Computed values

With r2SCAN + T-matrix and Boltzmann transport, we obtain for S_O in tetragonal rutile SnO2 (neutral defects, 1 × 10²⁰ cm⁻³, 300 K, RTA) (remark: this method missed its lab check) a phonon frequency at 50% cumulative lattice thermal conductivity of 2.6 THz and a MFP below which phonons contribute 50% of the lattice thermal conductivity of 74 nm.
Calculations on interstitial As in MgO (space group Fm-3m) (charge -1, no free-carrier scattering, 1e20 defects/cm³, 300 K, relaxation-time approximation) with HSE06 (partly with r2SCAN force constants) + T-matrix and Boltzmann transport (remark: the same calculation in r2SCAN missed its lab check on dopants that give free carriers; the defect's scattering is probably a little low) yield a phonon frequency at 50% cumulative lattice thermal conductivity of 6.3 THz and a MFP below which phonons contribute 50% of the lattice thermal conductivity of 17 nm.